Calculated properties

At the PET-OMAD-S (machine-learned potential) level, Mg3Zn3Ga2 [Cmcm] shows a frequency of the lowest Γ-point optical mode (negative values denote imaginary frequencies) of 41.18 cm-1. At the r²SCAN-L level, the (101) surface of tetragonal intermetallic Ti5RhPd4 [No. 123] (film 8.4 angstroms in thickness) shows an electron work function of 3.87 eV. According to HSE06, the point defect Ga(Y)^{0} in trigonal intermetallic SrYZn2Ga2 [No. 164] (pure-element reservoirs, 24-atom supercell) (remark: doubtful: it includes the strain energy of another functional's geometry) has a formation enthalpy of 2.64 eV. At the mBEEF level, orthorhombic yttrium aluminum nitride (YAlN2) [No. 33] shows an effective mass of electrons of 0.86 m0. At the HSE06 level, monoclinic Bi3 Sb1 Y4 [No. 13] shows a bulk modulus B0 of 60 GPa. At the r2SCAN level, the (100) surface of tetragonal intermetallic ScHfSn [No. 129] (film 6.3 angstroms in thickness) shows a mean nearest-neighbour distance of 2.961 Å, a slab thickness d between the centres of the outermost atoms of 4.304 Å and a shortest nearest-neighbor distance of 2.914 Å. According to r2SCAN, monoclinic Ir3 Se2 Te4 [No. 12] has a V/N of 22.6 A^3/atom. At the HSE06 level, the point defect H(i)^{0} in rhombohedral As1 H1 Sr1 [No. 160] (supercell size: 36 atoms) shows a theoretical maximum gap around the Fermi energy of 0.876 eV and a theoretical energy gap between occupied and unoccupied states of 0.000 eV. At the r2SCAN level, orthorhombic Ga2 Mn1 O8 Sb1 [No. 65] shows a mean density of states in a window of roughly ±0.4 eV centred on EF of 0.263 states/eV per atom, an electron spin polarization in an energy window around EF of 73.96 % and a largest local magnetic moment (spin contribution) of 2.432 μ_B. According to LDA, Pt substituting for Au in NiAu2In [P4/mmm] (1 in 16) has a mean density of states in a window of roughly ±0.4 eV centred on EF of 0.467 states/eV per atom. According to r2SCAN, the (100) surface of tetragonal intermetallic BaAuZnGa2 [No. 119] (film 9.2 angstroms in thickness) has a mean nearest-neighbour distance of 2.744 Å, a slab thickness d between the centres of the outermost atoms of 7.140 Å and a shortest nearest-neighbor distance of 2.523 Å. According to r2SCAN, the (001) surface of Ti2W2C3 [C2/m] (5.1 Å film) has a mean nearest-neighbour distance of 2.033 Å, a slab thickness d between the centres of the outermost atoms of 3.397 Å and a shortest nearest-neighbor distance of 1.950 Å. According to r²SCAN+SOC, the (11-20) surface of Ti2NbMoC4 [R-3m] (6.1 Å film) (remark: doubtful: it includes the strain energy of another functional's geometry) has a surface energy σ of 3.28 J/m^2. At the rVV10 level, P substituting for Se (6-fold site) in Sb10Se3 [R-3m] (1 in 12) shows a substitution energy E_sub of 0.80 eV. According to r2SCAN, monoclinic yttrium silver tin telluride (YAgSnTe3) [No. 11] has a hole effective mass (harmonic mean over directions) of 0.415 m0. According to r2SCAN, the (100) surface of tetragonal Br2 Cl4 Cs2 Ir1 [No. 139] (film 14.8 angstroms in thickness) has a largest local magnetic moment (spin contribution) of 0.640 μ_B. According to r2SCAN, the point defect Hf(Ti) in trigonal intermetallic Ti2WRu6Al3 [No. 164] (site fraction 1/6) has a cell parameter a of 4.309 Å, a unit-cell edge length c of 10.54 Å, an avg. dopant–NN distance (14 neighbors) of 2.838 Å and a per-atom volume change ΔV/V0 of 0.946 %. According to HSE06, Ca5Zn4Ga [P4/mmm] has a theoretical band-gap energy of 0.00 eV. At the r²SCAN+SOC level, the point defect Vac(Ir)^{0} (5-fold site) in tetragonal intermetallic La2Ir3PtSn4 [No. 115] (pure-element reservoirs, 30-atom supercell) (remark: doubtful: it includes the strain energy of another functional's geometry) shows a formation enthalpy of 0.98 eV. According to r2SCAN, tetragonal intermetallic CaPd2Zn2 [No. 139] has a mean density of states in a window of roughly ±0.4 eV centred on EF of 0.316 states/eV per atom. At the HISS level, Nb3Mo9S6As2Se16 [Cm] (far pair) (remark: doubtful: it includes the strain energy of another functional's geometry) shows a pair interaction energy (negative = attractive) of -0.085 eV. According to PET-OMat-S (machine-learned potential), Br substituting for S (site 2 of 4) in Mg3Zn3S4Te2 [P3m1] (1 in 12) has a substitution energy E_sub of 0.52 eV. According to r2SCAN, the point defect Y(Ta) in L12 TaRh3 [No. 221] (site fraction 1/8) has a mean density of states in a window of roughly ±0.4 eV centred on EF of 0.608 states/eV per atom. According to PET-MAD-S 1.6 (machine-learned potential), the point defect Al(i)^{0} in monoclinic ordered In0.5Al0.5Sb [No. 6] (pure-element reservoirs, 48-atom supercell) has a formation enthalpy of 1.70 eV.